| Compound | Symmetry | Method | R at λ = 450 nm [%] | R at λ = 550 nm [%] | R at λ = 633 nm [%] | R at λ = 650 nm [%] |
|---|---|---|---|---|---|---|
| CaCuSi | P63/mmc | DFT-r2SCAN | 64 | 66 | 61 | 59 |
| In₄Mg₅ | P6₃/mcm | DFT-r2SCAN | 86 | 87 | 87 | 88 |